Calculated properties

| crystal | symmetry | system | functional | volume change [%] |
|---|---|---|---|---|
| Sb$_2$Te$_3$ | R$\bar{3}$m | under 4 GPa pressure | PBE+D3(BJ) | -7.264 |